Crystal & Case & Theory & Remark & Result \\
\hline
elementary step HCOOH* → COOH* + H* on CO-covered Ir(111) with 3.9 preadsorbed CO per nm² & 1.03 nm² cell & r2SCAN+rVV10//rev-vdW-DF2 & the same calculation in rev-vdW-DF2 missed its lab check on clean surfaces' barriers & activation energy (E_a) relative to the adsorbed reactant state 0.75 eV; reverse activation energy relative to the separately adsorbed products 1.39 eV; ΔΔE_TS (covered − clean, each vs. gas phase) 0.13 eV \\
the reaction CH3CH(CH3)NC(CH3)N* → CH3C(CH3)NC(CH3)N* + H* on Al/Ni-terminated NiAl(110) precovered with 12.8 Al per nm² & 0.94 nm² cell & rev-vdW-DF2 & this method missed its lab check on clean surfaces' barriers; the surface itself rearranges & activation energy (E_a) relative to the adsorbed reactant state 1.52 eV; reverse activation energy relative to the separately adsorbed products 0.43 eV; ΔΔE_TS (covered − clean, each vs. gas phase) -0.32 eV \\
adsorbed HCOOH splitting into adsorbed HCO and OH on Mo(321) predosed with 1.2 PhEt per nm² & 1.67 nm² cell, PhEt: ethylbenzene & r2SCAN+rVV10//rev-vdW-DF2 & the same calculation in rev-vdW-DF2 missed its lab check on clean surfaces' barriers & activation energy (E_a) relative to the adsorbed reactant state 0.31 eV; reverse activation energy relative to the separately adsorbed products 2.14 eV \\
SiH2Cl2(a) → SiH2Cl(a) + Cl(a) on CoSi2(110)-Co/Si & - & rev-vdW-DF2 & this method missed its lab check; it probably has a faster way to split & activation energy (E_a) relative to the adsorbed reactant state 0.43 eV; transition-state level on the energy profile, with the gas-phase reactant as zero 0.00 eV \\
breakdown of CCO already adsorbed on Al/Ru-terminated RuAl(110) into CO* and adsorbed C & - & r2SCAN+rVV10//rev-vdW-DF2 & the same calculation in rev-vdW-DF2 missed its lab check; the slab's lower magnetic state isn't used & activation energy (E_a) relative to the adsorbed reactant state 0.32 eV \\
H-elimination step cyclo[C(CH)CHCHCHCH]* → cyclo[C(C)CHCHCHCH]* + H* on an Rh(100) slab & - & rev-vdW-DF2 & this method missed its lab check & activation energy (E_a) relative to the adsorbed reactant state 0.57 eV \\
reaction Cu(dmap)2* → Cu(CH3N(CH2)CH2CH(CH3)O)(dmap)* + H* on Al/Cu-terminated θ-CuAl2(101) & dmap: 1-dimethylamino-2-propoxide & optB88-vdW//rev-vdW-DF2 & the same calculation in rev-vdW-DF2 missed its lab check; a bond is so stretched that an adsorbate may be little more than its pieces; it probably has a faster way to split & activation energy (E_a) relative to the adsorbed reactant state 2.09 eV \\
decomposition Si(CH3)2(N(C(CH3)(NCH3))(CH3))(a) → Me-amd(a) + Si(CH3)2(a) on Co (0001) & Me-amd: N,N'-dimethylacetamidinate & RPBE//rev-vdW-DF2 & - & activation energy (E_a) relative to the adsorbed reactant state 0.35 eV \\
decomposition of SiH3Cl* to SiH2Cl* + H* over silicon-terminated Mo3Si(110) with preadsorbed oxygen (17.0 atoms/nm²) & 1.35 nm² cell & RPBE//rev-vdW-DF2 & the surface itself rearranges; the layer rearranges into a lower form than its reference; it may split as it lands; the layer has a lower arrangement that the search missed; counts from the reactant's rearranged layer; the top may be too high, as its layer is in a higher form than the reactant's; the search may have missed a lower arrangement of the layer; may include a further rebuilding of the surface; only an estimate, as no saddle converged; the reactant is unbound in this method, so this means little & activation energy (E_a) relative to the adsorbed reactant state 4.76 eV \\
CH2OH* → CH2* + OH* step on Al-terminated D0₂₃ ZrAl3(110) & - & rev-vdW-DF2 & this method missed its lab check & activation energy (E_a) relative to the adsorbed reactant state 0.74 eV \\
the reaction Al(C2H5)3I* → Al(C2H5)3* + I* on Al/Cu-terminated η2-CuAl(001) (axes b < c < a) & - & RPBE//rev-vdW-DF2 & only an estimate, as no saddle converged & activation energy (E_a) relative to the adsorbed reactant state 0.47 eV \\
loss of one H atom from adsorbed PH3 to the surface, forming PH2* and H*, on Al-terminated Ni2Al3(10-11) & - & rev-vdW-DF2 & this method missed its lab check & activation energy (E_a) relative to the adsorbed reactant state 0.34 eV; transition-state level on the energy profile, with the gas-phase reactant as zero -0.39 eV \\
reaction Ru(EtCp)(dmpd)* → Ru(dmpd)* + (EtCp)* on Ru(10-11) & dmpd: 2,4-dimethylpentadienyl & RPBE//rev-vdW-DF2 & a lower path, on which other bonds change too, may exist; DFT didn't follow the whole path; the reactant is unbound in this method, so this means little & activation energy (E_a) relative to the adsorbed reactant state 0.95 eV \\
dissociation of adsorbed SiH4 into SiH3* and H* on the Co/Si-terminated (100) surface of CoSi at an EtCp precoverage of 1.9 nm⁻² & 1.56 nm² cell & optB88-vdW//rev-vdW-DF2 & the same calculation in rev-vdW-DF2 missed its lab check on clean surfaces' barriers; it may split as it lands; the saddle has no imaginary mode on a rigid slab; the saddle is mainly another motion than the bond's breaking & activation energy (E_a) relative to the adsorbed reactant state 0.14 eV \\